Computed values

Q: What does HSE06 give for Cd2SnS2Te (space group P3m1) (on the lattice of Pb2SnS2Te) (remark: doubtful: a control may not isolate what it is meant to, or may not be quite as described)?
A: The calculated energy band gap is 0.52 eV.

Task: estimate the PBEsol result for WRhPd6 (space group P4/mmm).
Answer: calculated energy band gap 0.00 eV